Compound  Symmetry  Functional  Shear modulus [GPa]  Modulus of elasticity [GPa]
cobalt boride (CoB)  Pnma  r²SCAN+rVV10  168  430
calcium lanthanum oxide (Ca3LaO4)  C2/m  r2SCAN meta-GGA  71  177
ordered Mg0.5Cd0.5Se0.5S0.5  P3m1  r2SCAN meta-GGA  17  47
strontium magnesium germanide (SrMg5Ge2)  Immm  DFT-LDA  35  83
Sr-Mg-Rh compound SrMg2Rh  Cmcm  r2SCAN meta-GGA  23  59
strontium vanadium molybdenum nitride (Sr32V7MoN32)  P1  r2SCAN meta-GGA  34  88
yttrium palladium silicide (YPd6Si4)  P-6m2  r2SCAN meta-GGA  57  154
ordered Ba1.875Sr0.125CuO3  C2  r²SCAN+U  42  109
Sc-Au-Sn compound Sc2Au2Sn  P4/mbm  r²SCAN+rVV10  48  125
ScTi4N4  I4/m  r2SCAN meta-GGA  153  375
palladium telluride (Pd3Te2)  Cmcm  r²SCAN+rVV10  29  82
stannite-type SnFeCu2Se4  -  r2SCAN meta-GGA  24  65
potassium tin selenide (K4SnSe4)  Pnma  r²SCAN+rVV10  9  23
SiTe  R3m  r²SCAN+rVV10  39  88
ordered Ta0.75Nb0.25  P4/mmm  r2SCAN meta-GGA  58  157
ordered GeTe0.8Se0.2  I4/mmm  r²SCAN+rVV10  45  105
CdAlSbS  Pca21  r²SCAN+rVV10  24  62
sodium lithium titanium fluoride (NaLiTiF6)  P-31c  r2SCAN meta-GGA  21.1  53.5
CdHg2Se2S  P3m1  r²SCAN+rVV10  13  37
alpha-MoCl5  C2/m  r²SCAN+U+rVV10  9  22
magnesium zirconium silicide (MgZr15Si16)  Cm  r2SCAN meta-GGA  91  225
BaPbB2O6  R-3  r²SCAN+rVV10  35  93
Co4InGe6  I-42m  r2SCAN meta-GGA  69  178
Zr-Mn-Cu compound Zr8MnCu  P-3m1  r2SCAN meta-GGA  33  87
Fe-Pt-In compound Fe15Pt40In  P1  r2SCAN meta-GGA  66  181
Ba3CoO5  I4/mcm  r²SCAN+U  38  99
Cu-Zn-Ga compound Cu4Zn3Ga2  P4/mmm  r²SCAN+rVV10  44  118
nickel aluminum telluride (Ni6AlTe2)  I4mm  r2SCAN meta-GGA  54  141
Zr4NiP  P4/mcc  DFT (PBEsol)  51  136
sodium tungsten oxide (Na2W2O7)  Cmc21  r²SCAN+rVV10  46  118
scandium indium nitride (Sc6In2N)  Fm-3m  DFT (PBEsol)  55  135
Bi4Rh3IrS4  R3  r2SCAN meta-GGA  71  178